Within r2SCAN, IrZr15Si16 (#5) is found to have an E_f of -0.89 eV per atom. Within r²SCAN+rVV10, the Bi8Ga15CuP8(20-3) surface (#5) is found to have an E_surf of 0.70 J m⁻². Within a hydrogen-like model (on r²SCAN's band mass), Zr_In in bixbyite In2O3 (#206) (remark: a hydrogen-like estimate) is found to have a donor level below the CBM (HSE06) of 0.03 eV and a distance of the deepest charge transition level from the closer band edge, calculated with HSE06 of 0.03 eV. Within HSE06, orthorhombic GeS2 (Fdd2) is found to have a computed bandgap of 3.53 eV. In experiments on GeS2 (phase not stated), the band gap is 3.4 eV. Within r2SCAN, VTiC (#62) is found to have a shear elastic modulus of 126 GPa and a tensile modulus of 310 GPa. Within r2SCAN, Pb2Pd21P6 (#225) is found to have an E_f of -0.50 eV per atom. The (101) surface of L10 NiCu (P4/mmm) was studied in the study of adsorption in BEEF-vdW (on RPBE's structures), where its Bayesian error estimate for the COOH adsorption energy (BEEF-vdW) equals 0.22 eV, its BEEF-vdW ensemble uncertainty in the adsorption energy difference between COOH and HCOO equals 0.16 eV and its Bayesian error estimate for the HCOO adsorption energy (BEEF-vdW) equals 0.26 eV. Within r2SCAN, AlPt5Mn2 (#123) (elements: metals) is found to have a minimum site-exchange energy of two unlike atoms of -0.20 eV. Within r²SCAN+rVV10, hexagonal Bi2Ge2Te5 (#164) is found to have a D_calc of 7.11 g cm⁻³, a ΔE vs. competing phases of 36 meV per atom and a cohesive energy of the solid of 2.99 eV per atom. As measured, it has a density of 7.244 g/cm³ (trigonal, from X-ray cell). ordered In0.0625Ga0.9375As0.75P0.25 (#160) was studied in r²SCANh, where its E_f equals -0.48 eV per atom. SmTe3 (#63) was studied in r²SCAN+D4, where its shear elastic modulus equals 24 GPa and its tensile modulus equals 60 GPa. Within r2SCAN, the Pt4Ni3(0001) surface (#146) (non-spin-polarized) is found to have an E_surf of 1.84 J m⁻².